Compound & System & Method & Longest distance from Pd to its first shell of neighbours [Å] & Strain normal to the (100) plane [%] \\
\hline
MnP-type SnPd & biaxial ε$_∥$ = -1%, (100) plane & DFT (r2SCAN) & 3.215 & 1.312 \\